DFT results

r2SCAN gives PdNiV (P4/nmm, no. 129) a magnetic moment per atom of 0.5 μ_B/atom. PBE+U gives GdAl3C3 (P6_3/mmc, no. 194) a magnetic moment per atom of 1.0 μ_B/atom. PBE gives PtNi3 (C2/m, no. 12) (+1% uniaxial deformation along [010]) a magnetic moment per atom of 0.6 μ_B/atom. Measurements on unstrained Ni0.75Pt0.25 (alloy) find a saturation moment per atom of 0.44 μB. PBE gives Ruddlesden–Popper Sr2FeO3F (biaxially strained by -0.5% in the (001) plane) a magnetic moment per atom of 0.6 μ_B/atom. PBEsol predicts that FePtCo6 (P4/mmm, no. 123) has a magnetic moment per atom of 1.6 μ_B/atom. PBE+U predicts that EuPtCu12 (Fm-3c, no. 226) has a magnetic moment per atom of 0.0 μ_B/atom. PBEsol gives Mn2Fe2Co (Cm, no. 8) (biaxially strained by +3.6% in the (001) plane) (remark: doubtful) a magnetic moment per atom of 0.3 μ_B/atom. PBE gives CdMnSe2 (C2/m, no. 12) a magnetic moment per atom of 0.0 μ_B/atom. PBE gives a free-standing 2D crystal of VHfS2Se2 (in-plane εxx = εyy = +0.5%) (remark: doubtful) a magnetic moment per atom of 0.2 μ_B/atom. r2SCAN predicts that HfCo2NiSi4 (Pm, no. 6) (cell parameters taken from HfCo2PdSi4) has a magnetic moment per atom of 0.1 μ_B/atom. WC predicts that HfVN2 (P4/mmm, no. 123) (spin-polarized, FM) (remark: doubtful) has a magnetic moment per atom of 0.3 μ_B/atom. r2SCAN predicts that KBa2Fe3O6 (Fmmm) has a magnetic moment per atom of 0.0 μ_B/atom.